[DFT (r2SCAN)] orthorhombic AuTa2 (001) surface in Fmmm: surface energy σ = 1.84 J m⁻²
[DFT (r2SCAN)] LiYMo2O8 in P-1, (001) surface: surface energy σ = 0.26 J m⁻²